Relaxed structures from a DFT study of these cases:
- the Cu-H pair (Cu on Mo's site and interstitial H) in Mo (Im-3m); 108-site supercell
- Cu on Mo's site in Mo (Im-3m); 108-site supercell
- interstitial H in Mo (Im-3m); 108-site supercell

They can include metastable forms, forms that only their symmetry keeps from distorting, and reference structures, such as a clean host or a free molecule. Many lattices were held, and may come from another functional. Learned potentials proposed many of the starting structures, and made any amorphous part.

A supercell with Cu in place of Mo and interstitial H (1 Cu, 1 H and 107 Mo atoms), relaxed in r2SCAN:
109
Lattice="0 -9.4647 -9.4647 9.4647 -9.4647 0 -9.4647 -9.4647 0" pbc="T T T"
Mo -6.31 -18.927 -9.462
Mo 3.155 -18.927 -9.462
Mo -6.312 -15.772 -9.462
Mo 3.157 -15.772 -9.462
Mo 1.53 -23.654 -7.889
Cu -1.577 -23.415 -7.934
Mo -4.734 -20.503 -7.888
Mo -1.577 -20.544 -7.888
Mo 1.579 -20.503 -7.888
Mo 4.732 -20.511 -7.888
Mo -7.886 -17.359 -7.888
Mo -4.733 -17.351 -7.886
Mo -1.577 -17.363 -7.887
Mo 1.578 -17.351 -7.886
Mo 4.731 -17.359 -7.888
Mo 7.887 -17.406 -7.901
Mo -4.745 -14.199 -7.886
Mo -1.577 -14.205 -7.886
Mo 1.591 -14.199 -7.886
Mo 4.78 -14.19 -7.889
Mo -1.577 -11.056 -7.889
Mo 1.578 -11.046 -7.888
H 7.887 -15.567 -7.475
Mo 0.024 -22.065 -6.283
Mo -6.31 -18.926 -6.313
Mo -3.155 -18.927 -6.311
Mo 0 -18.927 -6.311
Mo 3.155 -18.926 -6.313
Mo -6.316 -15.772 -6.31
Mo -3.157 -15.774 -6.308
Mo 0.002 -15.774 -6.308
Mo 3.161 -15.772 -6.31
Mo 6.302 -15.786 -6.302
Mo -6.308 -12.619 -6.31
Mo -3.155 -12.624 -6.31
Mo 0 -12.624 -6.31
Mo 3.153 -12.619 -6.31
Mo 6.286 -12.6 -6.283
Mo -3.158 -9.476 -6.308
Mo 0.003 -9.476 -6.308
Mo 0.008 -6.322 -6.302
Mo 7.887 -14.184 -4.766
Mo -1.577 -20.501 -4.731
Mo 1.578 -20.501 -4.733
Mo -4.737 -17.352 -4.727
Mo -1.577 -17.35 -4.732
Mo 1.582 -17.352 -4.727
Mo 4.737 -17.343 -4.736
Mo -7.886 -14.19 -4.73
Mo -4.734 -14.196 -4.73
Mo -1.577 -14.199 -4.719
Mo 1.579 -14.196 -4.73
Mo 4.731 -14.19 -4.73
Mo -4.736 -11.037 -4.729
Mo -1.577 -11.047 -4.733
Mo 1.582 -11.037 -4.729
Mo 4.732 -11.037 -4.733
Mo -1.577 -7.898 -4.725
Mo 1.573 -7.878 -4.736
Mo -3.151 -18.926 -3.156
Mo -0.004 -18.926 -3.156
Mo -6.309 -15.769 -3.155
Mo -3.152 -15.772 -3.151
Mo -0.003 -15.772 -3.151
Mo 3.154 -15.769 -3.155
Mo 6.311 -15.773 -3.157
Mo -6.309 -12.621 -3.154
Mo -3.155 -12.62 -3.158
Mo 0 -12.62 -3.158
Mo 3.154 -12.621 -3.154
Mo 6.309 -12.618 -3.151
Mo -6.31 -9.464 -3.155
Mo -3.152 -9.463 -3.155
Mo -0.003 -9.463 -3.155
Mo 3.155 -9.464 -3.155
Mo -0.001 -6.308 -3.157
Mo 0.001 -3.153 -3.151
Mo -1.577 -17.358 -1.578
Mo 1.571 -17.341 -1.571
Mo -4.732 -14.192 -1.577
Mo 1.577 -14.192 -1.577
Mo 4.731 -14.196 -1.578
Mo -7.882 -11.037 -1.583
Mo -4.734 -11.036 -1.58
Mo -1.577 -11.038 -1.58
Mo 1.579 -11.036 -1.58
Mo 4.727 -11.037 -1.583
Mo 7.887 -11.047 -1.579
Mo -4.737 -7.887 -1.582
Mo -1.577 -7.886 -1.577
Mo 1.583 -7.887 -1.582
Mo 4.738 -7.877 -1.571
Mo -1.577 -4.735 -1.589
Mo 1.579 -4.732 -1.578
Mo -1.577 -14.194 -1.526
Mo 0.008 -15.794 -0.008
Mo -3.186 -12.594 -0.03
Mo 0.031 -12.594 -0.03
Mo 3.159 -12.619 0
Mo -3.155 -9.461 0
Mo 0 -9.461 0
Mo 6.305 -9.481 -0.007
Mo -3.156 -6.31 -0.001
Mo 0.001 -6.31 -0.001
Mo 6.302 -6.329 -0.008
Mo -3.155 -3.16 0
Mo 0 -3.16 0
Mo 3.151 -3.155 0
Mo 0.004 -0.017 -0.007

A supercell with Cu in place of Mo and interstitial H (1 Cu, 1 H and 107 Mo atoms), relaxed in r2SCAN:
109
Lattice="0 -9.4647 -9.4647 9.4647 -9.4647 0 -9.4647 -9.4647 0" pbc="T T T"
Mo -6.308 -18.93 -9.462
Mo -3.154 -18.932 -9.463
Mo -0.001 -18.932 -9.463
Mo 3.154 -18.93 -9.462
Mo 1.543 -23.652 -7.894
Cu -1.577 -23.641 -7.894
Mo -1.577 -20.559 -7.886
Mo -4.733 -20.504 -7.887
Mo 1.578 -20.504 -7.887
Mo 4.732 -20.506 -7.888
Mo -7.879 -17.355 -7.892
Mo -4.729 -17.351 -7.887
Mo -1.577 -17.365 -7.886
Mo 1.574 -17.351 -7.887
Mo 4.724 -17.355 -7.892
Mo 7.887 -17.34 -7.946
Mo -4.74 -14.196 -7.887
Mo -1.577 -14.199 -7.887
Mo 1.585 -14.196 -7.887
Mo 4.767 -14.187 -7.894
Mo -1.577 -11.037 -7.888
Mo 1.577 -11.042 -7.888
Mo 0.015 -22.071 -6.297
Mo -6.305 -18.927 -6.314
Mo -3.153 -18.929 -6.311
Mo -0.002 -18.929 -6.311
Mo 3.15 -18.927 -6.314
Mo 6.299 -18.938 -6.31
H 7.887 -16.476 -6.322
Mo -9.371 -15.751 -6.305
Mo -6.295 -15.772 -6.309
Mo -3.151 -15.774 -6.31
Mo -0.003 -15.774 -6.31
Mo 3.14 -15.772 -6.309
Mo 6.216 -15.751 -6.305
Mo -6.306 -12.617 -6.31
Mo -3.153 -12.618 -6.309
Mo -0.001 -12.618 -6.309
Mo 3.151 -12.617 -6.31
Mo 6.295 -12.606 -6.297
Mo 0.011 -9.473 -6.31
Mo 7.887 -14.184 -4.768
Mo -1.577 -20.509 -4.734
Mo 1.575 -20.506 -4.735
Mo -4.733 -17.354 -4.729
Mo -1.577 -17.353 -4.734
Mo 1.578 -17.354 -4.729
Mo 4.729 -17.348 -4.732
Mo -7.875 -14.188 -4.726
Mo -4.729 -14.195 -4.731
Mo -1.577 -14.198 -4.719
Mo 1.574 -14.195 -4.731
Mo 4.72 -14.188 -4.726
Mo -4.736 -11.038 -4.727
Mo -1.577 -11.045 -4.732
Mo 1.581 -11.038 -4.727
Mo 4.735 -11.042 -4.735
Mo -1.577 -7.915 -4.681
Mo 1.581 -7.884 -4.732
Mo -3.15 -18.93 -3.157
Mo -0.005 -18.93 -3.157
Mo -6.306 -15.77 -3.154
Mo -3.153 -15.774 -3.155
Mo -0.001 -15.774 -3.155
Mo 3.151 -15.77 -3.154
Mo 6.306 -15.773 -3.153
Mo -6.308 -12.621 -3.153
Mo -3.153 -12.622 -3.154
Mo -0.001 -12.622 -3.154
Mo 3.153 -12.621 -3.153
Mo 6.309 -12.621 -3.155
Mo -6.312 -9.465 -3.154
Mo 3.157 -9.465 -3.154
Mo 0.004 -6.309 -3.153
Mo 0.001 -3.156 -3.155
Mo -3.154 -9.472 -3.148
Mo -0.001 -9.472 -3.148
Mo -1.577 -17.355 -1.584
Mo 1.575 -17.35 -1.578
Mo -4.733 -14.197 -1.578
Mo 1.578 -14.197 -1.578
Mo 4.732 -14.197 -1.576
Mo -7.882 -11.04 -1.582
Mo -4.731 -11.046 -1.574
Mo -1.577 -11.045 -1.575
Mo 1.576 -11.046 -1.574
Mo 4.727 -11.04 -1.582
Mo 7.887 -11.044 -1.58
Mo -4.735 -7.891 -1.58
Mo -1.577 -7.889 -1.572
Mo 1.581 -7.891 -1.58
Mo 4.735 -7.885 -1.578
Mo -1.577 -4.735 -1.587
Mo 1.578 -4.732 -1.576
Mo -1.577 -14.2 -1.525
Mo 0.016 -15.788 -0.011
Mo -3.168 -12.609 -0.011
Mo 0.014 -12.609 -0.011
Mo 3.158 -12.618 -0.001
Mo -9.461 -9.472 -0.008
Mo 6.306 -9.472 -0.008
Mo -6.306 -6.309 0
Mo -3.155 -6.311 0
Mo 0 -6.311 0
Mo 3.152 -6.309 0
Mo 6.294 -6.323 -0.011
Mo -3.155 -3.156 -0.001
Mo 0 -3.156 -0.001
Mo 3.152 -3.153 -0.001

A supercell with Cu in place of Mo and interstitial H (1 Cu, 1 H and 107 Mo atoms), relaxed in r2SCAN:
109
Lattice="0 -9.4647 -9.4647 9.4647 -9.4647 0 -9.4647 -9.4647 0" pbc="T T T"
Mo -6.308 -18.929 -9.461
Mo -3.153 -18.93 -9.462
Mo 0.001 -18.93 -9.461
Mo 3.155 -18.931 -9.461
Mo 0.001 -15.775 -9.463
Mo 7.924 -17.298 -7.952
Cu -1.56 -23.668 -7.9
Mo 1.53 -23.661 -7.888
Mo -1.579 -20.557 -7.887
Mo -4.734 -20.504 -7.888
Mo 1.576 -20.507 -7.887
Mo 4.724 -20.515 -7.891
Mo -7.878 -17.352 -7.887
Mo -4.73 -17.352 -7.887
Mo -1.577 -17.365 -7.885
Mo 1.577 -17.352 -7.886
Mo 4.72 -17.352 -7.899
Mo -4.746 -14.199 -7.887
Mo -1.578 -14.198 -7.887
Mo 1.587 -14.196 -7.887
Mo 4.77 -14.187 -7.893
Mo -1.577 -11.033 -7.891
Mo 1.577 -11.04 -7.889
Mo 0.008 -22.071 -6.298
Mo -6.309 -18.928 -6.313
Mo -3.154 -18.929 -6.311
Mo -0.003 -18.93 -6.311
Mo 3.147 -18.93 -6.314
H 7.111 -17.342 -6.314
Mo -9.439 -15.775 -6.298
Mo -6.309 -15.776 -6.309
Mo -3.155 -15.777 -6.31
Mo -0.002 -15.776 -6.31
Mo 3.147 -15.774 -6.31
Mo 6.256 -15.718 -6.299
Mo -6.312 -12.623 -6.31
Mo -3.158 -12.629 -6.309
Mo -0.002 -12.623 -6.309
Mo 3.152 -12.618 -6.311
Mo 6.296 -12.607 -6.301
Mo -3.189 -9.524 -6.309
Mo 0.011 -9.475 -6.311
Mo 7.889 -14.193 -4.779
Mo -1.578 -20.506 -4.733
Mo 1.574 -20.509 -4.735
Mo -4.732 -17.355 -4.73
Mo -1.577 -17.352 -4.735
Mo 1.581 -17.356 -4.731
Mo 4.725 -17.349 -4.724
Mo -7.886 -14.197 -4.73
Mo -4.733 -14.199 -4.732
Mo -1.579 -14.198 -4.72
Mo 1.575 -14.196 -4.732
Mo 4.722 -14.189 -4.727
Mo -4.742 -11.047 -4.726
Mo -1.576 -11.045 -4.728
Mo 1.581 -11.039 -4.728
Mo 4.735 -11.042 -4.735
Mo -1.539 -7.886 -4.666
Mo 1.585 -7.886 -4.733
Mo -3.15 -18.93 -3.157
Mo -0.003 -18.93 -3.158
Mo -6.307 -15.771 -3.154
Mo -3.153 -15.774 -3.156
Mo 0 -15.774 -3.157
Mo 3.154 -15.77 -3.154
Mo -6.312 -12.625 -3.154
Mo -3.155 -12.622 -3.154
Mo -0.001 -12.621 -3.154
Mo 3.153 -12.623 -3.153
Mo 6.31 -12.619 -3.156
Mo -6.311 -9.467 -3.155
Mo -3.152 -9.468 -3.15
Mo 3.157 -9.465 -3.154
Mo -3.156 -6.307 -3.152
Mo 0 -3.155 -3.155
Mo 0.005 -9.47 -3.144
Mo 0.008 -6.306 -3.146
Mo -1.575 -17.351 -1.589
Mo 1.58 -17.351 -1.58
Mo -4.733 -14.196 -1.579
Mo 1.58 -14.196 -1.579
Mo 4.732 -14.196 -1.577
Mo -7.882 -11.04 -1.582
Mo -4.73 -11.045 -1.575
Mo -1.576 -11.043 -1.575
Mo 1.578 -11.046 -1.574
Mo 4.73 -11.039 -1.582
Mo 7.888 -11.041 -1.58
Mo -4.732 -7.891 -1.578
Mo -1.574 -7.887 -1.567
Mo 1.584 -7.891 -1.577
Mo 4.737 -7.886 -1.579
Mo -1.577 -4.732 -1.589
Mo 1.58 -4.73 -1.577
Mo -1.577 -14.196 -1.528
Mo 0.019 -15.782 -0.02
Mo -3.168 -12.607 -0.01
Mo 0.011 -12.608 -0.011
Mo 3.153 -12.621 -0.001
Mo -9.458 -9.466 -0.008
Mo 6.31 -9.467 -0.003
Mo -6.308 -6.31 0
Mo -3.154 -6.311 0.001
Mo 3.154 -6.309 0
Mo 6.295 -6.316 -0.014
Mo -3.156 -3.156 -0.001
Mo 0 -3.155 -0.001
Mo 3.151 -3.154 -0.001
